Crystal & System & Functional & Result \\
\hline
[Cu(C₂H₃O₂)₂(H₂O)₃] in aqueous solution & square pyramidal, doublet, ligand bound by 2 carboxyl O; ligand, in any protonation state: acetate & B3LYP-D4/C-PCM with no outer waters & bond length from Cu to the ligand's carboxyl O 1.968 Å; shortest bond length from Cu to water 2.020 Å; longest bond length from Cu to water 2.312 Å \\
aqueous [Cu(C3H6NO2)(H2O)4]⁺ & octahedral, doublet, ligand bound by 1 amine N and 1 carboxyl O; ligand, in any protonation state: L-alaninate & B3LYP-D4/C-PCM with no outer waters & bond length from Cu to the ligand's carboxyl O 1.966 Å; bond length from Cu to the ligand's amine N 2.000 Å; shortest bond length from Cu to water 2.046 Å; longest bond length from Cu to water 2.421 Å \\